Simulation summary

An O atom (neighbours Ga at 1.88 Å (which has 4 O), Ga at 1.90 Å (4 O), Ga at 1.91 Å (4 O); 2.08 Å from the defect) at an O vacancy (charge +2; the missing O was bonded to 3 Ga; nearest metals Ga at 2.0 Å, Ga at 2.1 Å, Ga at 2.2 Å, In at 3.2 Å and Ga at 3.7 Å) in amorphous indium gallium oxide with an atomic In:Ga ratio of 1:2 was studied in HSE06 ΔSCF on r²SCAN geometries (remark: not checked against measurements; a learned potential made the glass; includes a lasting rearrangement of the glass; without the cell's charged background, about 0.2 eV higher per unit of positive charge), where its O 1s BE shift vs. mean O BE of the defect-free film equals 1.17 eV.
An O atom (bonded to 1 Si at 1.64 Å, 1 In at 2.11 Å and 1 Zn at 2.18 Å; 2.9 Å from the defect's centre; 0.4 Å into the amorphous InGaZnO4 from the interface) at N on O's site with added H (charge 0; 0.6 Å into the amorphous InGaZnO4 from the interface) in a stack of amorphous SiO2 on amorphous InGaZnO4 (model 2) was studied in HSE06 ΔSCF (remark: atoms' shifts narrowly missed their lab check; one small model of the interface), where its O 1s core-level shift with respect to the mean binding energy in the interior of a-InGaZnO₄ without the defect equals 0.71 eV.
Within r²SCAN ΔSCF on HSE06 geometries, an O atom (bonded to 2 Al at 1.82 to 1.90 Å and 2 Ga at 2.17 to 2.20 Å; 5.0 Å from the defect's centre; 1.2 Å into the amorphous Al2O3 from the interface) at interstitial H (charge +1; 0.5 Å into the amorphous Al2O3 from the interface) in a stack of β-Ga₂O₃(-201) capped with amorphous Al₂O₃ (remark: atoms' shifts narrowly missed their lab check; one small model of the interface; the glass has partly ordered) is found to have a change in the same atom's O 1s binding energy on introducing the defect of 0.24 eV.
Within LAK ΔSCF on r²SCAN geometries, an O atom (of a hydroxyl; neighbours Zn at 2.09 Å (which has 4 O), In at 2.19 Å (5 O), In at 2.28 Å (5 O); H at 1.016 Å; 1.02 Å from the defect) at interstitial H (charge -1; as a hydroxyl; nearest metals Zn at 2.5 Å, In at 2.7 Å, In at 2.9 Å, In at 2.9 Å and In at 3.1 Å) in amorphous indium zinc oxide with an atomic In:Zn ratio of 5:1 (remark: a learned potential made the glass; it may ionize in a larger cell; metals trap two of the electrons, and in HSE06 such forms are almost never as stable as charge +1; includes a lasting rearrangement of the glass; without the cell's charged background, about 0.2 eV higher per unit of positive charge) is found to have an O 1s BE shift vs. mean O BE of the defect-free film of 1.04 eV.
Within LAK ΔSCF on r²SCAN geometries, an O atom (neighbours Ga at 2.00 Å (which has 6 O), Zn at 2.02 Å (4 O), In at 2.19 Å (6 O), In at 2.19 Å (5 O)) in a-In–Ga–Zn–O with cation ratio In:Ga:Zn = 1:2:1 (melt-quench model no. 8, without defects) (remark: not checked against measurements; a learned potential made the glass) is found to have an O 1s BE shift vs. mean O BE of the defect-free film of -0.27 eV.
Within HSE06 ΔSCF on HSE06+D3(BJ) geometries, an O atom (bonded to 2 Hf at 1.91 to 1.97 Å with an angle of 122°; 2.3 Å from the defect's centre; 1.2 Å into the amorphous HfO2 from the interface) at an O vacancy (charge +2; 3.2 Å into the amorphous HfO2 from the interface) in a stack of 1L WS₂ covered by amorphous HfO₂ (remark: atoms' shifts narrowly missed their lab check; one small model of the interface) is found to have an O 1s core-level shift with respect to the mean binding energy in the interior of a-HfO₂ without the defect of -0.01 eV.
Within LAK ΔSCF on r²SCAN geometries, an O atom (of a hydroxyl; neighbours Ga at 1.99 Å (which has 5 O), Zn at 2.07 Å (5 O), Zn at 2.16 Å (3 O); H at 0.973 Å; 0.97 Å from the defect) at interstitial H (charge -1; as a hydroxyl; nearest metals Zn at 2.5 Å, Ga at 2.5 Å, Zn at 2.6 Å, Ga at 2.8 Å and Ga at 3.0 Å) in amorphous gallium zinc oxide with an atomic Ga:Zn ratio of 5:1 (remark: a learned potential made the glass; metals trap two of the electrons; without the cell's charged background, about 0.2 eV higher per unit of positive charge) is found to have an O 1s BE shift vs. mean O BE of the defect-free film of 1.04 eV.
An O atom (of a hydroxyl; neighbours Zn at 2.01 Å (which has 4 O), Zn at 2.11 Å (4 O), In at 2.21 Å (6 O); H at 0.975 Å; 0.98 Å from the defect) at interstitial H (charge -1; as a hydroxyl; nearest metals In at 2.4 Å, Zn at 2.5 Å, Zn at 2.5 Å, In at 2.6 Å and Zn at 3.4 Å) in amorphous indium zinc oxide with an atomic In:Zn ratio of 1:2 was studied in LAK ΔSCF on r²SCAN geometries (remark: a learned potential made the glass; it may ionize in a larger cell; metals trap two of the electrons, and in HSE06 such forms are almost never as stable as charge +1; without the cell's charged background, about 0.2 eV higher per unit of positive charge), where its O 1s BE shift vs. mean O BE of the defect-free film equals 1.79 eV.
Within r²SCAN ΔSCF on r²SCAN+rVV10 geometries, an O atom (in C4H12O4Ti; bonded to C and Ti; O-C 1.40 Å, O-Ti 1.77 Å) of reacted Ti(OMe)4 (turned into C4H12ClO4Ti (with Cl from the slab, on Si)) on Si(100)-(2×1), with one Cl on each dimer atom (coverage 0.85 per nm²) (remark: not checked against measurements; other products may be lower) is found to have a core-level O 1s binding-energy shift (relative to O bonded to C and Ti in gaseous Ti(OMe)4) of 0.16 eV, an initial-state part of the O 1s shift (relative to O bonded to C and Ti in gaseous Ti(OMe)4) of 1.64 eV and a final-state (screening) part of the O 1s shift (relative to O bonded to C and Ti in gaseous Ti(OMe)4) of -1.48 eV.
An O atom (neighbours Ga at 1.93 Å (which has 5 O), Zn at 2.02 Å (5 O), Ga at 2.05 Å (5 O), In at 2.20 Å (5 O); 2.44 Å from the defect) at interstitial H (charge -1; as H on metal; nearest metals Zn at 1.8 Å, Ga at 1.8 Å, Zn at 2.2 Å, Zn at 2.5 Å and Zn at 2.7 Å) in a-In–Ga–Zn–O with cation ratio In:Ga:Zn = 1:1:4 was studied in r²SCAN ΔSCF (remark: not checked against measurements; a learned potential made the glass; usually not the lowest form at this charge; without the cell's charged background, about 0.2 eV higher per unit of positive charge), where its O 1s BE shift vs. mean O BE of the defect-free film equals -0.46 eV.
An O atom (bonded to 3 Hf at 2.08 to 2.21 Å; 3.9 Å from the defect's centre; 2.8 Å into the amorphous HfO2 from the interface) at an O vacancy (charge 0; 1.5 Å into the amorphous HfO2 from the interface) in a stack of 1L WSe₂ covered by amorphous HfO₂ was studied in PBEsol ΔSCF on HSE06+D3(BJ) geometries (remark: atoms' shifts narrowly missed their lab check; one small model of the interface), where its O 1s core-level shift with respect to the mean binding energy in the interior of a-HfO₂ without the defect equals -0.59 eV, its O 1s binding energy shift due to initial-state effects, relative to the line averaged over the interior of the amorphous HfO₂ before the defect is introduced equals -0.41 eV and its ΔBE(O 1s), final-state component, w.r.t. avg. BE inside defect-free a-HfO₂ equals -0.18 eV.
Within HSE06 ΔSCF on r²SCAN geometries, an O atom (neighbours Zn at 1.96 Å (which has 4 O), Zn at 2.01 Å (4 O), Zn at 2.03 Å (4 O), In at 2.14 Å (5 O)) in amorphous indium zinc oxide with an atomic In:Zn ratio of 1:3 (melt-quench model no. 7, without defects) (remark: not checked against measurements; a learned potential made the glass) is found to have an O 1s BE shift vs. mean O BE of the defect-free film of 0.51 eV.
Within r²SCAN ΔSCF on HSE06 geometries, an O atom (bonded to 3 Al at 1.80 to 1.89 Å; 4.8 Å into the amorphous Al2O3 from the interface) in a stack of amorphous Al₂O₃ on an amorphous InGa₃Zn₂O₈ substrate (remark: atoms' shifts narrowly missed their lab check; one small model of the interface) is found to have an O 1s core-level shift with respect to the mean binding energy in the a-Al₂O₃ interior of -0.57 eV.
Within HSE06 ΔSCF on r²SCAN geometries, an O atom (of a hydroxyl; neighbours Zn at 2.08 Å (which has 4 O), Zn at 2.08 Å (4 O), In at 2.17 Å (6 O); H at 0.987 Å; 0.99 Å from the defect) at interstitial H (charge +1; as a hydroxyl; nearest metals Zn at 2.5 Å, Zn at 2.5 Å, In at 2.6 Å, In at 2.7 Å and In at 2.8 Å) in a-In–Ga–Zn–O with cation ratio In:Ga:Zn = 1:3:2 (remark: a learned potential made the glass; without the cell's charged background, about 0.2 eV higher per unit of positive charge) is found to have an O 1s BE shift vs. mean O BE of the defect-free film of 1.68 eV.
Within HSE06 ΔSCF on r²SCAN geometries, an O atom (neighbours In at 2.07 Å (which has 4 O), In at 2.14 Å (5 O), In at 2.17 Å (5 O); 2.42 Å from the defect) at an O vacancy (charge 0; the missing O was bonded to 4 In; nearest metals In at 1.8 Å, In at 2.0 Å, In at 2.4 Å, In at 2.7 Å and In at 3.9 Å) in amorphous In-Ga-Zn oxide (In:Ga:Zn = 10:1:1) (remark: not checked against measurements; a learned potential made the glass) is found to have an O 1s BE shift vs. mean O BE of the defect-free film of 0.08 eV.
Within PBEsol ΔSCF on r²SCAN geometries, a defect pair of Ga substituting for In and Si substituting for In (Ga_In–Si_In) in c-In₂O₃ (charge +1, on the In site with 6 O at 2.13 to 2.23 Å, atom: O with 1 Si at 1.69 Å and 3 In at 2.37 to 2.50 Å, 1.7 Å from the defect) (remark: such values missed their lab check) is found to have a ΔE_B(O 1s) relative to the perfect crystal of 0.70 eV.